Formula	Case	Method	Remark	Result
hydroxylated α-Al<sub>2</sub>O<sub>3</sub>(0001), with 15.3 bridging OH per nm²	reaction O-H* + AlMeCl2 → O-AlCl2* + CH4 (first ligand exchange), slab area 1.37 nm² per cell	rev-vdW-DF2//r2SCAN+rVV10	r2SCAN+rVV10 missed its lab check on barriers	activation barrier (from the adsorbed state) 0.79 eV; transition-state energy (relative to the separated reactants) -1.47 eV; reverse barrier (from the adsorbed products) 1.66 eV
dimerized Si<sub>0.5</sub>Ge<sub>0.5</sub>(100)-(2×1) with all dimer atoms singly capped by hydrogen	etch step Cl2(g) → Cl (on a further Ge) + Cl (on a further Si), with the surface's Ge-Si parted (the first reaction of Cl2 near the Si-Ge dimer bond of (*GeH)(*Si)2SiH), at a site with one Si that starts bonded to H at 1.49, Si at 2.35, Si at 2.36 and Ge at 2.46 Å, 1.22 nm² cell	r2SCAN+rVV10	this method missed its lab check on barriers; a lower path may exist; another bond may react more easily; one random arrangement of the alloy	activation barrier (from the adsorbed state) 0.30 eV; transition-state energy (relative to the separated reactants) 0.04 eV; reverse barrier 3.24 eV; overall barrier (largest rise from any state to a later one) 0.30 eV
hydrogenated amorphous silicon carbide (SiC:H) with 42% H (modelled as Si40C44H60)	reaction Si-C + HCl → Si-Cl + H-C of one molecule with one Si-C bond, at the bond with the lowest transition state found	r2SCAN on r2SCAN+rVV10 geometries	barely checked against measurements; the glass is a bond-switching model; probably about 0.2 eV too low, to judge by coupled cluster on molecules; the molecule may have easier ways to react	activation barrier (from the molecule's lowest state beside the bond) 0.64 eV
hydroxylated monoclinic HfO<sub>2</sub>(001), with 7.6 bridging OH per nm²	reaction O-H* + O-Sn(NMe2)3* → (O)2Sn(NMe2)2* + HNMe2 (later ligand exchange; following O-H* + Sn(NMe2)4 → O-Sn(NMe2)3* + HNMe2; the grafted Sn is bonded to two O and one OH of the surface), slab area 1.06 nm² per cell	HSE06-D3(BJ)//r2SCAN+rVV10	r2SCAN+rVV10 missed its lab check on barriers	activation barrier 0.41 eV; reverse barrier (from the adsorbed products) 1.12 eV; overall barrier (largest rise from any state to a later one, desorption included) 1.12 eV
α-cristobalite SiO2(101) with 4.9 NH2 per nm²	etch step (*O)3SiF + HF(g) → (*O)2SiF2 + *OH (HF breaking the Si-O back bond, with a neighbouring group of the surface as the proton's relay), 1.63 nm² cell	rev-vdW-DF2//r2SCAN+rVV10	r2SCAN+rVV10 missed its lab check on barriers; the surface is metastable, as it has a lower form	activation barrier (from the adsorbed state) 1.12 eV; transition-state energy (relative to the separated reactants) 0.48 eV; reverse barrier 0.75 eV
H-covered InN(0001)-(2×2) surface with N adatoms	reaction B(C2H5)3(g) + H* → B(C2H5)2* + C2H6(g) (exchange with a surface group; the molecule's C atom bonds to the surface group's H atom, and the rest of the molecule stays on the surface) at a surface N adatom, periodic surface cell, 1.30 nm²	HSE06-D3(BJ)//r2SCAN+rVV10	not checked against measurements	activation barrier (from the adsorbed state) 1.99 eV; transition-state energy (relative to the separated reactants) 0.28 eV; reverse barrier (from the adsorbed products) 2.22 eV
β-Si<sub>3</sub>N<sub>4</sub>(0001) surface with 6.0 F atoms and 6.0 NH groups per nm²	etch step (*N)SiF3 + H2O(g) → *NH + SiF3(OH)(g) (H2O breaking the last Si-N back bond; once the site has reacted with 2 HF), supercell cross-section 1.50 nm²	rev-vdW-DF2//r2SCAN+rVV10	r2SCAN+rVV10 missed its lab check on barriers	activation barrier (from the adsorbed state) 1.35 eV; transition-state energy (relative to the separated reactants) 0.91 eV; reverse barrier (from the adsorbed products) 1.62 eV
amorphous InGaZnO4 with 6.9 OH per nm²	reaction O-ZnCl* + H2O → O-Zn(OH)* + HCl (co-reactant's ligand exchange; following O-H* + ZnCl2 → O-ZnCl* + HCl; the grafted Zn is bonded to one O and one OH of the surface), 1.16 nm² cell	RPBE//r2SCAN+rVV10	r2SCAN+rVV10 missed its lab check on barriers; a lower path may exist; no saddle was found; one patch of a glass that a learned potential made	activation barrier (from the adsorbed state) 1.92 eV
c(4×4)β reconstruction of clean AlAs(001)	reaction Ga(CH3)3(g) → Ga(CH3)2* + CH3* (dissociative adsorption) at the two atoms of one dimer (bare As and bare As), central dimer of the block, 1.28 nm² surface cell	HSE06-D3(BJ)//r2SCAN+rVV10	r2SCAN+rVV10 missed its lab check on barriers; a lower path may exist	activation barrier (from the adsorbed state) 1.39 eV; transition-state energy (relative to the separated reactants) 0.62 eV; reverse barrier 2.04 eV; overall barrier (largest rise from any state to a later one) 1.39 eV
Ge(100)(2×1)-Br, one Br atop each dimer atom	etch step F(g) → F (on its neighbour Ge), with none of the surface's bonds parted (the first reaction of F• near the Ge-Ge back bond of (*Ge)2GeBr2; once the site has reacted with 1 Br2), 1.28 nm^2 surface supercell	RPBE//r2SCAN+rVV10	r2SCAN+rVV10 missed its lab check on barriers; a barrierless path may exist; another bond may react more easily; includes the strain of a crowded layer; one ligand starts as a bridge to another atom; semilocal DFT tends to lower or remove radicals' barriers; the etchant has already bound at the start; the saddle may be that of another motion	activation barrier (from the start of the path) 0.19 eV; transition-state energy (relative to the separated reactants) -2.50 eV
H-covered Si(110) surface, apart from the reacting sites	reaction AsH2C(CH3)3(g) → AsHC(CH3)3* + H* (dissociative adsorption) at two top atoms that face each other across a trough (bare Si and bare Si), periodic surface cell, 1.25 nm²	r2SCAN+rVV10	this method missed its lab check on barriers	activation barrier (from the start of the path) 0.26 eV; transition-state energy (relative to the separated reactants) -0.69 eV; reverse barrier 1.95 eV
hydroxylated wurtzite ZnO(0001) surface with a bridging OH density of 5.6 nm⁻²	reaction O-H* + In(acac)3 → O-In(acac)2* + Hacac (first ligand exchange), periodic surface cell, 1.08 nm²	ωB97M-V//r2SCAN+rVV10	r2SCAN+rVV10 missed its lab check on barriers; a higher saddle may lie on the way; crowded by its periodic images; the polar slab has an unscreened field	activation barrier (from the adsorbed state) 1.02 eV; transition-state energy (relative to the separated reactants) -1.81 eV; reverse barrier (from the adsorbed products) 0.05 eV